Calculated properties

Task: estimate the r²SCAN result for NiAl (Pmmn).
Answer: unscreened Drude plasma frequency ħω_p 5.49 eV, smallest principal Drude plasma energy ħω_p 5.15 eV, energy of the lowest plasmon mode 18.02 eV, total solar absorptance of an opaque surface 42 %, T<sub>lum</sub> (film thickness 10 nm) 35 % and hyperbolic window width 0.00 eV